Simulation summary

hafnium niobium antimonide Hf2NbSb [P4/mmm] / BLYP / N(E) within ~0.4 eV of EF 0.708 states/eV per atom
LaBiPbSnO6 [R3] / HSE06 / calculated energy band gap 3.15 eV
(11-20) Zr4Sb2AsP surface [P-3m1], 5.7 Å thick film / HSE06 (remark: doubtful: it includes the strain energy of another functional's geometry) / surface energy γ 1.53 J m-2
Ta-Mo compound Ta5Mo3 [Pmm2] / MS-PBEl / N(E) within ~0.4 eV of EF 0.873 states/eV per atom
cobalt nitride Co2N, slab cut parallel to the (100) plane, approx. thickness 8 Å, Cu instead of the outermost Co / HSE06 / N(E) within ~0.2 eV of EF 0.513 states/eV per atom
Lu4Se3S [Pm-3m] / PET-MAD-S 1.6 (machine-learned potential) / compression modulus 90 GPa
titanium palladium nitride Ti2PdN [P6_3/mmc] / PBEsol / N(E) within ~0.2 eV of EF 0.790 states/eV per atom / shear modulus (VRH average) 75.33 GPa / E_VRH 201.3 GPa / elastic tensor component C11 323.2 GPa / elastic tensor component C12 160.9 GPa / elastic tensor component C13 122.9 GPa
Ti-Ag-Al compound TiAgAl2 [I-4m2] / EAM (force field) (remark: doubtful: it relaxed to a cell whose proportions differ from the given one's by over 8%) / lowest ω_opt(Γ) (< 0 if imaginary) 136.8 1/cm
Y-Hf-Co compound YHf4Co5 [P4/mmm] / HSE12s / total magnetic moment per atom 0.45 μ_B/atom
Sr2SnO4 [Cmce], (110) surface, 5.2 Å film / MACE-MPA-0 (machine-learned potential) / surface energy γ 1.00 J m-2
cadmium magnesium zinc sulfide Cd2Mg3ZnS6 [Pm] / HSE06 / calculated energy band gap 3.19 eV
Ti-Ag compound Ti3Ag [P4/nmm], (100) surface, 7.2 Å thick film / PET-OMAD-S (machine-learned potential) (remark: doubtful: the cells may differ in a second way, such as a distortion that only some of them made, so their differences needn't come from the stated change) / surface energy γ 1.93 J m-2
titanium tungsten chromium nitride TiWCr2N2 [P4mm] / HSE06 / N(E) within ~0.4 eV of EF 0.298 states/eV per atom
CN, (010) film, about 11 Å thick, with Ge for the outermost C / r2SCAN / vacuum work function 4.93 eV
La-Ni-Ir-Sn compound La2Ni3IrSn4 [P-4m2], Vac_La^0 center, 30-atom host supercell / rev-vdW-DF2 / N(E) within ~0.4 eV of EF 0.670 states/eV per atom
LuCuAs2 [P4/nmm], (100) surface, 3.8 Å film / PBEsol / surface energy γ 1.17 J m-2
MoReS3Se [P2/m], sheet, 4 layers / rev-vdW-DF2 / vacuum work function 4.23 eV
zinc-blende CdSe [F-43m] / B3LYP / calculated maximum gap around the Fermi energy 1.554 eV / calculated HOMO-LUMO energy gap ΔEHL 1.554 eV; vs experiment: band gap = 1.71 eV (zinc blende)
copper lead fluoride CuPbF6 [R-3] / PBEsol / average volume per atom 14.8 A^3/atom
(110) WSb2S surface [C2/m], 9.4 Å thick film / N12 (remark: doubtful: it includes the strain energy of another functional's geometry) / surface energy γ 0.90 J m-2
Y4IrAg3 [P4/mmm], (110) surface, 12.4 Å film / PBEsol / calculated energy band gap 0.00 eV
omega-WB2, Pd_W center, 6.25% Pd-doped / PBEsol / N(E) within ~0.4 eV of EF 0.269 states/eV per atom
Rh-Pt compound Rh3Pt [Pm-3m], Fe_Rh center, 1 of 24 replaced / HSE06 (remark: doubtful: the cells may be in different spin or electronic states, so their differences needn't come from the stated change) / energy of substitution -1.91 eV
Ga6P5Sb [Cm], In_Ga center (site 1 of 4), 1 of 18 replaced / PET-OMat-S (machine-learned potential) / energy of substitution 0.29 eV